First-principles data

Cr5KSe8 (C2/m), neutral interstitial Se, relative to the pure elements, supercell of 28 atoms | GGA-PBEsol | formation enthalpy: 1.84 eV
FeLiO6Pb2 (R3), neutral Li-site vacancy, supercell size: 40 atoms | GGA-PBEsol | electronic density of states near the Fermi level (within about 0.4 eV): 0.302 states/eV per atom | spin polarization around the Fermi energy: -67.16 % | total spin magnetic moment of the cell: 5.913 Bohr magnetons | largest on-site spin moment: 1.480 Bohr magnetons
Ba2O2RuSe2 (010) surface (C2/m), 10.0 Å thick film | HSE12s (remark: doubtful: it includes the strain energy of another functional's geometry) | surface energy σ: 0.67 J m⁻²
Al4As2InSb3 (Cm) | PET-MAD-S 1.6+D3(BJ) (machine-learned potential) | polycrystalline shear modulus in the Voigt-Reuss-Hill approximation: 28.95 GPa | Hill Young's modulus E_H: 74.07 GPa | highest phonon frequency at q = 0 for the cell used in the calculation: 353.1 cm^-1 | mixing energy relative to In5As2Sb3 and Al5As2Sb3 in the Cm structure: 6.838 meV/atom | polycrystalline Poisson's ratio ν (Hill average): 0.279 | theoretical Vickers hardness (H_v, empirical model): 4.372 GPa
HfIrNiZr (F-43m) | HSE12s | calculated energy gap: 0.00 eV
Sr3CaZn4 (P4/mmm) | r2SCAN+SOC | electronic density of states near the Fermi level (within about 0.4 eV): 0.680 states/eV per atom
Hg5Se2Te3 (Imm2) | optB88-vdW (remark: doubtful: it includes the strain energy of another functional's geometry) | formation energy per atom: -0.18 eV atom⁻¹
Pt4CuSn (C2/m), (100) surface, 8.8 Å film | r²SCAN | surface energy σ: 1.43 J m⁻²
AlAsC2Mn4 (P-6m2) | r²SCAN | lattice parameter a: 2.962 Å | unit-cell edge length c: 12.04 Å
Cd6SSe2Te3 (P-4m2), neutral antisite Cd on the Te sublattice (site 1 of 2), relative to the pure elements, supercell of 24 atoms | AM05 (remark: doubtful: it includes the strain energy of another functional's geometry) | formation enthalpy: 3.03 eV
Br6NaTa (C2/m), free-standing 2D crystal, 1 monolayer | r2SCAN+D3(BJ) | VBM depth below vacuum: 7.24 eV
LaZn2Al2 (I4/mmm), Ge substituting for Al, 1 in 10 | r²SCAN | electronic density of states near the Fermi level (within about 0.4 eV): 0.283 states/eV per atom
alpha-SiZr (110) surface (Pnma), 5.0 Å thick film | r²SCAN | electronic density of states near the Fermi level (within about 0.2 eV): 0.464 states/eV per atom
CoRuSc2 (110) surface (Fm-3m), 8.8 Å thick film | WC (remark: doubtful: it includes the strain energy of another functional's geometry) | surface energy σ: 2.09 J m⁻²
Ag4GaMg4Zn7 (C2), dopants on mutually distant sites | r2SCAN+SOC (remark: doubtful: it includes the strain energy of another functional's geometry) | pairwise interaction energy ΔE_int (positive = repulsive): 0.030 eV
Au3Mn, (100) slab, with a thickness of about 8 Å | HSE12s | calculated energy gap: 0.00 eV
AlO6ScZn3 (R3m), In atom occupying a Zn lattice site (site 2 of 3), 1 of 12 replaced | HSE06 | calculated largest gap near E_F: 3.107 eV | calculated energy separation between the highest filled and lowest empty states: 0.000 eV
Hf3InTi (110) surface (Cmcm), 8.1 Å thick film | GGA-PBEsol | surface energy σ: 1.91 J m⁻²
Cl6IrMgRb (11-20) surface (P312), 9.4 Å thick film | HSE06 | electron affinity: 4.75 eV
Cs4PtO4 (I4/m) | r²SCAN | volume per atom: 24.4 Å³/atom
WPd4 (R-3m), neutral H interstitial, 35-atom cell | HSE06 | electronic density of states near the Fermi level (within about 0.4 eV): 0.743 states/eV per atom
AgAuSr (11-20) surface (P-6m2), 7.1 Å thick film | rMS-RPBEl (remark: doubtful: it includes the strain energy of another functional's geometry) | surface energy σ: 0.69 J m⁻²
TiVAl2 (I4/mmm) | PET-OMat-S (machine-learned potential) | bulk modulus K: 145 GPa
BrI2Li3 (100) surface (Imm2), 10.9 Å thick film | optB86b-vdW | electron affinity: 2.29 eV